Simulation summary

gaseous SbMe2(NEt2), name: (diethylamido)dimethylantimony / binary-encounter-Bethe (BEB) theory on G0W0 levels//ωB97X-D3(BJ) (remark: this method missed its lab check) / maximum total electron ionization cross section σ_max: 26.2 Å²